Relaxed structures from a DFT study of Cl on As's site in Al4Sb3As (P-43m)

They can include metastable forms and reference structures, such as a clean host or a free molecule. Learned potentials proposed many of the starting structures, and made any amorphous part.

A periodic cell (Al24As5ClSb18, charge -2), relaxed in HSE06 with forces of up to 0.14 eV/Å left:
48
Lattice="-6.0351 -6.0351 6.0351 -6.0351 6.0351 6.0351 -6.0351 0 -12.0703" pbc="T T T"
Al -7.083 -1.151 -10.385
Al -7.468 1.425 -7.578
Al -10.598 -1.518 -7.395
As -6.138 -0.13 -6.141
As -12.057 -0.011 -6.021
Sb -8.926 2.913 -5.998
Sb -9.254 -3.291 -5.909
Al -10.907 -5.619 -4.881
Al -4.768 1.408 -4.755
Al -7.588 -1.6 -4.646
Al -10.585 1.415 -4.566
Al -13.432 -1.509 -4.545
Sb -11.941 -3.273 -3.223
Sb -3.226 -0.012 -3.232
Sb -9.041 -0.077 -3.013
Sb -15.02 -0.029 -3.033
Sb -12.019 2.912 -2.913
Al -10.708 -1.557 -1.556
Al -7.484 1.44 -1.471
Al -4.515 -1.456 -1.39
Al -13.546 1.433 -1.385
Al -10.537 4.492 -1.405
Al -16.402 -1.159 -1.034
Sb -9.111 -3.007 -0.015
As -12.068 -0.066 0.006
As -6.015 0.058 -0.012
Sb -8.963 2.983 0.097
Al -7.507 -1.37 1.385
Al -13.493 -1.498 1.508
Al -10.617 1.408 1.466
Al -4.619 1.501 1.553
Al -7.387 4.595 1.552
Sb -6.025 -2.898 2.909
Sb -12.017 -3.034 3.04
Sb -15.074 -0.051 3.049
Sb -12.053 3.021 3.037
Sb -3.075 -0.051 3.056
Sb -9.011 0.045 3.076
Sb -5.862 3.198 3.247
Al -7.982 -4.175 4.096
Al -10.659 -1.367 4.626
Al -13.551 1.469 4.585
Al -7.432 1.555 4.647
Cl -6.833 -5.708 5.157
Sb -9.148 -2.919 6.084
As -12.075 0.085 6.076
Sb -8.844 3.206 6.197
Al -10.511 1.518 7.483

A periodic cell (Al24As5ClSb18, charge +2), relaxed in DD-RSH-CAM:
48
Lattice="-6.0351 -6.0351 6.0351 -6.0351 6.0351 6.0351 -6.0351 0 -12.0703" pbc="T T T"
Al -7.874 -1.837 -10.219
Sb -9.11 0.057 -8.967
Al -10.669 -1.447 -7.428
Al -7.5 1.454 -7.394
Sb -8.989 -2.973 -6.065
As -12.082 0.001 -5.99
As -6.036 0.036 -5.971
Sb -9.093 3.062 -5.98
Al -10.614 1.426 -4.563
Al -7.458 -1.426 -4.538
Al -4.574 1.478 -4.545
Al -10.204 -4.175 -4.125
Sb -6.044 -3.024 -2.978
Sb -15.056 0.023 -3.021
Sb -9.064 -0.01 -2.99
Sb -3.037 -0.05 -3.033
Sb -6.036 3.006 -2.976
Sb -12.135 -2.963 -2.912
Sb -12.01 2.973 -2.928
Al -10.606 -1.424 -1.372
Al -4.632 -1.42 -1.433
Al -13.481 1.381 -1.383
Al -7.505 1.449 -1.434
Al -10.65 4.617 -1.358
Sb -9.037 -3.028 0.028
As -6.063 0.003 0.018
Sb -9.075 3.005 0.017
As -12.044 0.001 0.088
Al -4.609 1.433 1.437
Al -7.496 4.559 1.44
Al -13.488 -1.459 1.484
Al -7.494 -1.448 1.468
Al -10.601 1.462 1.519
Sb -5.999 -3.008 3.007
Sb -6.065 2.987 3.006
Sb -15.03 -0.063 3.122
Sb -9.046 -0.021 3.054
Al -7.532 -4.558 4.448
Al -10.59 -1.489 4.61
Al -7.465 1.411 4.597
Al -13.467 1.433 4.665
Sb -9.1 2.975 5.975
Sb -9.01 -3.079 6.062
As -12.041 -0.052 6.075
Al -7.486 -1.459 7.484
Al -10.628 1.419 7.486
Al -10.566 -1.514 10.489
Cl -12.081 -0.041 11.693

A periodic cell (Al24As5ClSb18, charge +1, net moment 1 μB), relaxed in DD-RSH-CAM:
48
Lattice="-6.0351 -6.0351 6.0351 -6.0351 6.0351 6.0351 -6.0351 0 -12.0703" pbc="T T T"
Al -10.617 -1.458 -7.466
Al -7.465 1.461 -7.497
As -6.028 0.03 -6.055
Sb -8.997 -2.965 -6.041
Sb -9.034 3.005 -5.995
Al -13.491 -1.459 -4.584
Al -7.457 -1.404 -4.594
Al -10.631 1.426 -4.594
Al -4.608 1.486 -4.627
Al -10.489 -4.456 -4.487
Sb -3.096 -0.039 -3.084
Sb -12.054 -2.979 -2.983
Sb -6.062 -3.019 -3.029
Sb -15.057 0.035 -3.027
Sb -9.059 0.001 -3.027
Sb -12.046 3.039 -3.045
Sb -6.048 3.019 -3.026
Al -4.639 -1.458 -1.465
Al -7.504 1.454 -1.465
Al -10.62 4.623 -1.461
Al -10.609 -1.42 -1.422
Al -13.489 1.478 -1.43
Sb -9.04 -3.013 -0.006
As -12.054 0.031 0.011
As -6.07 -0.023 -0.018
Sb -9.085 3.013 -0.028
Al -4.632 1.407 1.411
Al -7.519 4.576 1.407
Al -1.65 -1.608 1.522
Al -7.49 -1.472 1.464
Al -13.501 -1.409 1.453
Al -10.622 1.465 1.466
Sb -6.02 -3.049 3.043
Sb -15.052 0.014 3.042
Sb -9.063 -0.021 3.015
Sb -3.045 0.029 3.016
Sb -6.113 2.956 2.961
Al -4.419 4.353 4.357
Al -7.661 -4.541 4.46
Al -10.624 -1.471 4.582
Al -13.498 1.447 4.608
Al -7.507 1.407 4.595
Cl -6.464 5.724 5.737
As -12.077 -0.039 6.04
As -6.04 -0.006 6.026
Sb -9.146 2.946 5.995
Sb -9.069 -3.027 6.078
Al -10.671 1.392 7.486

A periodic cell (Al24As5ClSb18), relaxed in DD-RSH-CAM:
48
Lattice="-6.0351 -6.0351 6.0351 -6.0351 6.0351 6.0351 -6.0351 0 -12.0703" pbc="T T T"
Sb -8.892 0.07 -9.148
Al -10.516 -1.337 -7.559
Al -10.46 4.195 -7.643
Al -7.309 1.44 -7.477
Sb -9.014 -2.87 -6.023
As -12.059 -0.004 -6.032
As -5.884 0.044 -5.971
Sb -8.938 2.887 -5.991
Al -11.037 -4.273 -5.007
Al -7.415 -1.364 -4.561
Al -10.608 1.406 -4.563
Al -4.434 1.473 -4.44
Al -13.66 4.195 -4.435
Sb -6.012 -2.967 -3.005
Sb -12.069 -2.878 -2.991
Sb -9.007 0.031 -2.964
Sb -12.013 2.912 -2.89
Sb -2.738 0.195 -2.739
Al -4.493 -1.39 -1.486
Al -10.559 4.679 -1.507
Al -10.602 -1.389 -1.397
Al -7.447 1.519 -1.418
Al -13.569 1.448 -1.34
Sb -9.041 -2.999 0.006
As -5.993 0.004 -0.049
Sb -9.045 3.101 0.002
As -12.092 0.011 0.056
Al -4.515 1.44 1.343
Al -7.476 -1.397 1.413
Al -10.636 1.518 1.428
Al -13.588 -1.388 1.491
Al -7.529 4.674 1.514
Sb -15.343 0.195 2.746
Sb -6.073 2.903 2.889
Sb -12.073 -2.966 3.011
Sb -6.012 -2.888 3.013
Sb -9.072 0.031 2.971
Al -13.649 1.474 4.451
Al -10.661 -1.369 4.567
Al -7.477 1.409 4.574
Al -7.027 -4.285 5.044
Sb -9.066 -2.879 6.03
As -12.202 0.032 5.976
Sb -9.16 2.878 6.003
Cl -6.067 4.955 6.001
Al -10.785 1.431 7.486
Al -7.564 -1.339 7.564
Sb -9.186 0.071 9.148

A periodic cell (Al24As5ClSb18, charge -1, net moment 1 μB), relaxed in DD-RSH-CAM:
48
Lattice="-6.0351 -6.0351 6.0351 -6.0351 6.0351 6.0351 -6.0351 0 -12.0703" pbc="T T T"
Al -7.485 1.347 -7.568
Sb -8.941 -2.84 -6.14
As -5.959 0.016 -6.05
Sb -9.062 2.885 -6.11
Al -7.403 -1.387 -4.585
Al -10.61 1.393 -4.572
Al -10.488 -4.106 -4.464
Al -4.536 1.439 -4.544
Sb -6.077 3.03 -3.055
Sb -6.018 -3.004 -3.014
Sb -9.038 -0.036 -2.989
Sb -12.135 2.915 -3.036
Sb -12.182 -2.86 -2.922
Sb -2.933 0.005 -2.922
Al -13.627 1.375 -1.489
Al -7.487 1.466 -1.463
Al -10.672 4.538 -1.515
Al -4.536 -1.506 -1.389
Al -10.65 -1.396 -1.377
As -5.998 0.032 -0.06
Sb -9.064 -3.022 -0.016
As -12.129 0.03 0.025
Sb -9.064 3.045 -0.016
Al -7.477 -1.394 1.342
Al -13.59 -1.503 1.359
Al -10.642 1.467 1.429
Al -4.497 1.372 1.457
Al -7.456 4.541 1.48
Sb -2.74 -0.175 2.728
Sb -5.946 -2.86 2.884
Sb -15.197 0.007 2.889
Sb -9.09 -0.033 2.953
Sb -5.997 2.912 2.998
Al -7.64 -4.107 4.428
Al -10.724 -1.386 4.55
Al -4.482 -1.269 4.455
Al -13.593 1.44 4.512
Al -7.517 1.391 4.538
Al -5.019 4.404 5.005
Cl -6.048 -4.823 6.018
As -12.168 0.015 6.015
As -6.044 -0.008 6.017
Sb -9.185 -2.84 6.104
Sb -9.059 2.884 6.079
Al -7.059 4.403 7.017
Al -10.644 1.349 7.531
Al -7.607 -1.266 7.578
Sb -9.349 -0.165 9.304

A periodic cell (Al24As5ClSb18, charge -2), relaxed in DD-RSH-CAM with forces of up to 0.15 eV/Å left:
48
Lattice="-6.0351 -6.0351 6.0351 -6.0351 6.0351 6.0351 -6.0351 0 -12.0703" pbc="T T T"
Al -7.083 -1.149 -10.391
Al -7.467 1.425 -7.581
Al -10.598 -1.518 -7.392
As -6.141 -0.132 -6.144
As -12.058 -0.011 -6.021
Sb -8.927 2.914 -6
Sb -9.259 -3.295 -5.903
Al -10.91 -5.613 -4.884
Al -4.771 1.406 -4.757
Al -7.588 -1.6 -4.648
Al -10.586 1.416 -4.568
Al -13.429 -1.509 -4.545
Sb -11.934 -3.278 -3.228
Sb -3.226 -0.013 -3.232
Sb -6.017 -3.013 -2.998
Sb -9.042 -0.077 -3.014
Sb -15.022 -0.032 -3.032
Sb -12.021 2.914 -2.915
Al -10.71 -1.557 -1.556
Al -7.483 1.44 -1.471
Al -4.514 -1.456 -1.387
Al -13.548 1.434 -1.384
Al -10.536 4.492 -1.405
Al -16.407 -1.158 -1.034
Sb -9.113 -3.007 -0.013
As -12.069 -0.066 0.005
As -6.015 0.058 -0.012
Sb -8.961 2.984 0.099
Al -7.506 -1.37 1.385
Al -13.492 -1.497 1.508
Al -10.618 1.406 1.464
Al -4.621 1.499 1.553
Al -7.384 4.595 1.554
Sb -6.021 -2.899 2.91
Sb -12.015 -3.034 3.04
Sb -15.077 -0.045 3.047
Sb -3.075 -0.054 3.054
Sb -9.011 0.045 3.077
Sb -5.858 3.199 3.249
Al -7.98 -4.177 4.098
Al -10.658 -1.367 4.628
Al -13.55 1.471 4.586
Al -7.431 1.555 4.648
Cl -6.833 -5.707 5.157
Sb -9.147 -2.92 6.088
As -12.075 0.086 6.076
Sb -8.841 3.207 6.201
Al -10.51 1.516 7.482

A periodic cell (Al24As5ClSb18), relaxed in HSE06:
48
Lattice="-6.0351 -6.0351 6.0351 -6.0351 6.0351 6.0351 -6.0351 0 -12.0703" pbc="T T T"
Al -7.372 1.456 -7.614
Al -10.659 -1.483 -7.392
Sb -8.931 -3.02 -6.093
As -6.019 -0.004 -6.104
Sb -8.884 2.996 -6.083
As -12.063 0.009 -6.004
Al -10.308 -5.023 -5.022
Al -10.524 1.473 -4.663
Al -4.617 1.455 -4.66
Al -13.41 -1.525 -4.555
Al -7.437 -1.441 -4.608
Sb -11.846 -3.279 -3.306
Sb -3.142 -0.055 -3.103
Sb -11.96 3.123 -3.144
Sb -14.943 -0.017 -3.012
Sb -9.018 0 -3.041
Al -10.605 -1.562 -1.592
Al -13.373 1.519 -1.55
Al -10.531 4.627 -1.474
Al -4.633 -1.434 -1.403
Al -7.465 1.45 -1.439
Al -16.35 -1.012 -0.991
As -12.004 -0.039 -0.093
Sb -9.04 -3.006 -0.01
Cl -1.093 -0.028 -0.014
Sb -9.015 3.022 0.018
As -6.045 0.041 0.09
Al -13.398 -1.49 1.448
Al -10.588 1.415 1.411
Al -7.479 -1.478 1.5
Al -7.442 4.537 1.545
Al -1.822 -1.608 1.62
Al -4.685 1.573 1.605
Sb -14.942 -0.022 3.01
Sb -9.009 0.037 3.047
Sb -12.042 3.009 3.003
Sb -6.053 -3.104 3.115
Sb -11.988 -3.036 3.05
Sb -3.149 0.04 3.128
Sb -5.899 3.284 3.322
Al -7.905 -4.435 4.468
Al -10.637 -1.369 4.61
Al -13.485 1.475 4.603
Al -7.425 1.517 4.608
Sb -9.195 2.899 6.041
Sb -9.173 -2.907 6.143
As -12.124 -0.013 6.086
Al -10.647 1.325 7.569

A periodic cell (Al24As5ClSb18), relaxed in DD-RSH-CAM:
48
Lattice="-6.0351 -6.0351 6.0351 -6.0351 6.0351 6.0351 -6.0351 0 -12.0703" pbc="T T T"
Al -7.37 1.457 -7.616
Al -10.659 -1.484 -7.391
Sb -8.932 -3.022 -6.092
As -6.019 -0.004 -6.104
Sb -8.884 2.997 -6.087
As -12.064 0.009 -6.003
Al -10.315 -5.026 -5.026
Al -10.525 1.474 -4.665
Al -4.618 1.455 -4.66
Al -13.407 -1.525 -4.554
Al -7.437 -1.44 -4.608
Sb -11.84 -3.282 -3.31
Sb -3.141 -0.056 -3.103
Sb -11.958 3.129 -3.148
Sb -14.943 -0.019 -3.011
Sb -9.019 0.001 -3.041
Al -10.606 -1.561 -1.593
Al -13.371 1.522 -1.553
Al -10.531 4.629 -1.473
Al -4.634 -1.432 -1.401
Al -7.464 1.449 -1.438
Al -16.357 -1.013 -0.992
As -12.005 -0.039 -0.095
Sb -9.041 -3.004 -0.01
Cl -1.09 -0.023 -0.009
Sb -9.015 3.023 0.017
As -6.044 0.041 0.092
Al -13.398 -1.489 1.446
Al -10.588 1.413 1.409
Al -7.477 -1.48 1.502
Al -7.44 4.537 1.544
Al -1.819 -1.599 1.613
Al -4.685 1.574 1.607
Sb -14.944 -0.019 3.009
Sb -9.007 0.039 3.046
Sb -12.041 3.01 3.002
Sb -6.053 -3.108 3.119
Sb -11.988 -3.035 3.05
Sb -3.148 0.041 3.129
Sb -5.898 3.288 3.326
Al -7.903 -4.441 4.476
Al -10.637 -1.367 4.61
Al -13.484 1.476 4.603
Al -7.423 1.517 4.609
Sb -9.195 2.899 6.04
Sb -9.173 -2.906 6.145
As -12.124 -0.012 6.085
Al -10.647 1.324 7.57

A periodic cell (Al24As5ClSb18, charge +1, atomic moments summing to 0.3 μB), relaxed in r2SCAN+rVV10:
48
Lattice="-6.0351 -6.0351 6.0351 -6.0351 6.0351 6.0351 -6.0351 0 -12.0703" pbc="T T T"
Al -10.61 -1.456 -7.456
Al -7.478 1.489 -7.478
As -6.042 0.039 -6.052
Sb -9.012 -2.983 -6.024
Sb -9.078 3.041 -6.015
Al -13.499 -1.456 -4.579
Al -7.456 -1.415 -4.595
Al -10.623 1.421 -4.603
Al -4.609 1.488 -4.631
Al -10.521 -4.468 -4.465
Sb -3.081 -0.043 -3.098
Sb -12.059 -2.963 -2.967
Sb -6.054 -3.02 -3.023
Sb -15.07 0.026 -3.017
Sb -9.057 -0.004 -3.032
Sb -12.025 3.007 -3.012
Al -4.632 -1.444 -1.474
Al -7.5 1.454 -1.473
Al -10.612 -1.406 -1.411
Al -13.5 1.458 -1.414
Al -10.624 4.631 -1.444
Sb -9.038 -3.015 -0.013
As -12.061 0.022 0.03
As -6.066 -0.018 -0.032
Sb -9.079 3.012 -0.026
Al -7.488 -1.459 1.444
Al -4.614 1.401 1.387
Al -7.5 4.567 1.402
Al -13.518 -1.419 1.456
Al -10.624 1.468 1.464
Sb -6.088 2.947 2.944
Sb -12.08 -3.012 3.006
Sb -5.989 -3.022 3.007
Sb -9.06 -0.016 3.009
Sb -3.038 0.044 3.024
Sb -15.056 0.015 3.054
Al -7.619 -4.531 4.401
Al -4.531 4.443 4.405
Al -10.607 -1.477 4.577
Al -13.485 1.438 4.614
Al -7.483 1.403 4.578
Cl -6.335 5.705 5.598
As -12.06 -0.041 6.035
As -6.041 -0.011 6.033
Sb -9.121 2.958 5.968
Sb -9.032 -3.05 6.054
Al -10.644 1.396 7.468
Al -7.719 4.352 7.65

A periodic cell (Al24As5ClSb18, charge +1, atomic moments summing to 0.3 μB), relaxed in r2SCAN+rVV10:
48
Lattice="-6.0351 -6.0351 6.0351 -6.0351 6.0351 6.0351 -6.0351 0 -12.0703" pbc="T T T"
Al -10.592 -1.442 -7.46
Al -7.467 1.467 -7.494
As -6.028 0.033 -6.055
Sb -8.994 -2.967 -6.027
Sb -9.048 3.005 -6.002
Al -13.495 -1.442 -4.559
Al -7.444 -1.406 -4.589
Al -10.617 1.415 -4.588
Al -4.604 1.475 -4.621
Al -10.516 -4.448 -4.489
Sb -3.079 -0.059 -3.077
Sb -12.05 -2.966 -2.966
Sb -6.053 -3.022 -3.023
Sb -15.098 0.007 -2.989
Sb -9.054 -0.011 -3.021
Sb -12.03 3.005 -3.018
Sb -6.047 3.015 -3.027
Al -4.634 -1.464 -1.452
Al -7.5 1.449 -1.466
Al -10.62 4.622 -1.453
Al -10.612 -1.41 -1.402
Al -13.506 1.46 -1.424
Sb -9.041 -3.025 -0.007
As -12.064 0.029 0.022
As -6.062 -0.018 -0.024
Sb -9.082 3.009 -0.023
Al -7.49 -1.46 1.441
Al -4.61 1.39 1.406
Al -7.5 4.562 1.406
Al -13.51 -1.419 1.453
Al -10.626 1.462 1.466
Sb -5.983 -3.01 3.013
Sb -15.068 0.016 3.033
Sb -9.06 -0.023 3.011
Sb -3.002 0.012 2.991
Sb -6.093 2.939 2.954
Al -7.705 -4.428 4.369
Al -4.53 4.396 4.449
Al -10.632 -1.464 4.575
Al -13.5 1.435 4.602
Al -7.495 1.401 4.586
Cl -6.336 5.581 5.726
As -12.079 -0.036 6.038
As -6.037 -0.011 6.034
Sb -9.131 2.935 5.991
Sb -9.066 -3.008 6.087
Al -10.657 1.379 7.484
Al -7.634 4.383 7.551
